low quartz (SiO$_2$), $\mathrm{C_{O}}$–$\mathrm{B_{Si}}$ complex, charge +1 / r2SCAN / Bader charge of O (one atom 1.9 Å from the defect's centre) -1.30 e / Bader charge of O (one atom 2.0 Å from the defect's centre) -1.58 e / Bader charge of O (one atom 2.1 Å from the defect's centre) -1.58 e / Bader charge of Si (one atom 2.1 Å from the defect's centre) 3.13 e / Bader charge of O (one atom 2.7 Å from the defect's centre) -1.61 e / Bader charge of O (one atom 3.1 Å from the defect's centre) -1.60 e
non-crystalline RuO$_2$ skin on Ru(0001) carrying 3.8 OH groups per nm² (native oxide of ruthenium, modelled), butanethiol adsorbed, 1.57 nm² cell, gas at 10 Pa / transition-state theory on optB88-vdW//r²SCAN+rVV10 (remark: not checked against measurements; its electronic state is in doubt; one patch of a glass that a learned potential made) / log10 of the equilibrium fractional coverage by the intact molecule, ignoring reactions (250 °C) -0.1
amorphous In-Ga-Zn-O (In:Ga:Zn = 3:1:2), Zn atom (bonded to 4 O; 2.46 Å from the defect) at interstitial H (charge -1; as a hydroxyl; nearest metals Zn at 2.5 Å, Ga at 2.9 Å, In at 2.9 Å, Ga at 2.9 Å and In at 3.0 Å) / r2SCAN (remark: such values missed their lab check; a learned potential made the glass; it may ionize in a larger cell; metals trap two of the electrons, and in HSE06 such forms are almost never as stable as charge +1) / quadrupole coupling C_Q of ⁶⁷Zn 24.4 MHz / field-gradient asymmetry η 0.77
an isolated pair of neutral Al and K atoms, lowest electronic state found, relative to the separate atoms / scalar-relativistic r²SCAN (remark: not checked against measurements) / interaction energy (0.9 Å apart) 113.2 eV / interaction energy (1 Å apart) 79.43 eV / interaction energy (1.1 Å apart) 54.17 eV / interaction energy (1.2 Å apart) 36.69 eV / interaction energy (1.3 Å apart) 24.98 eV / interaction energy (1.4 Å apart) 17.22 eV